Nb-doped Σ19 (116)[1-10] symmetric tilt grain boundary in bcc Mo, Γ = 1/0.61 atoms/nm²
functional: r2SCAN
remark: only its sign was checked against measurements
Rice-Wang change in the work of separation per solute atom (negative if embrittling) (solute at its most stable site on either fracture surface): 0.28 eV
change in the work of separation per area (solute at its most stable site on either fracture surface): 0.07 J/m²